{"formula": "TaNb3B3C", "sg": "Cm, no. 8", "xc": "HSE", "remark": "doubtful: the cell and its end members may not have kept one structure", "E_mix (ref. TaNb3B4 and TaNb3C4, both Cm) [meV per atom]": 192.3}